| compound | space group | case | theory | remark | result |
|---|---|---|---|---|---|
| alpha-alumina | R-3c | W-for-Al substitution, overall spin moment 3 μB when the defect charge is 0, 2 μB when it is -1 | DD-r2SCAN | a lower state was found; such values missed their lab check | vertical PL energy, conduction band electron captured by the defect at q = 0 0.56 eV; E_abs for electron photoemission to the conduction band from q = -1 (vertical) 3.25 eV; vertical emission energy for radiative hole capture at charge state -1 6.90 eV; vertical absorption energy for exciting a valence band electron to the defect at charge 0 9.59 eV |
| ordered Hf0.5Zr0.5O2 | Pc | Fe-for-Hf substitution, overall spin moment 5 μB when the defect charge is -1, 4 μB when it is -2 | r2SCAN | the host also self-traps holes; such energies were too low in their lab check | vertical emission energy for radiative hole capture at charge state -2 2.11 eV; vertical absorption energy for exciting a valence band electron to the defect at charge -1 3.76 eV |
| hexagonal gallium nitride | - | F-for-N substitution paired with a Mn-for-Ga substitution, overall spin moment 4 μB when the defect charge is +2, 5 μB when it is +1 | HSE06 | such energies were too low in their lab check | vertical PL energy, conduction band electron captured by the defect at q = +2 1.70 eV; E_abs for electron photoemission to the conduction band from q = +1 (vertical) 3.19 eV; vertical absorption energy for exciting a valence band electron to the defect at charge +2 1.51 eV |
| diamond cubic silicon | Fd-3m | Bi substitutional paired with interstitial C, overall spin moment 1 μB when the defect charge is 0, 0 μB when it is -1 | r2SCAN | such energies were too low in their lab check | vertical PL energy, conduction band electron captured by the defect at q = 0 0.14 eV; E_abs for electron photoemission to the conduction band from q = -1 (vertical) 0.30 eV; vertical emission energy for radiative hole capture at charge state -1 0.47 eV; vertical absorption energy for exciting a valence band electron to the defect at charge 0 0.63 eV |
| cubic yttrium oxide | - | vanadium-for-Y substitution, Y site type: 6 × O at mean 2.28 Å, spin polarization 2 μB at q = 0 and 3 μB at q = -1 | HISS | the host also self-traps holes; such values missed their lab check | vertical emission energy for radiative hole capture at charge state -1 3.11 eV; vertical absorption energy for exciting a valence band electron to the defect at charge 0 5.92 eV |
| α-quartz silica | - | S-for-O substitution paired with a Zr-for-Si substitution, N↑ − N↓ equivalent to 0 μB at q = +2 and 1 μB at q = +1, higher-lying local minimum at q = +2 | HSE06 | it has rearranged away from the named sites; a lower electronic state was found; such energies were too low in their lab check | vertical PL energy, conduction band electron captured by the defect at q = +2 3.36 eV; vertical absorption energy for exciting a valence band electron to the defect at charge +2 4.47 eV |
| bixbyite indium oxide | - | Se-for-O substitution, N↑ − N↓ equivalent to 1 μB at q = +3 and 0 μB at q = +2, higher-lying local minimum at q = +3 | DD-r2SCAN | it has rearranged away from the named sites; one charge is never the lowest (negative U); such values missed their lab check | vertical PL energy, conduction band electron captured by the defect at q = +3 2.13 eV |
| 4H-SiC | P63mc | Ge on Si's site next to Mg on Si's site, on the hexagonal site of Si and the quasi-cubic site of Si, net spin 1 μB at charge -1 and 0 μB at charge -2 | r2SCAN | the pair isn't bound at some charges; such energies were too low in their lab check | vertical PL energy, conduction band electron captured by the defect at q = -1 1.36 eV; E_abs for electron photoemission to the conduction band from q = -2 (vertical) 1.90 eV; vertical emission energy for radiative hole capture at charge state -2 0.71 eV; vertical absorption energy for exciting a valence band electron to the defect at charge -1 1.24 eV |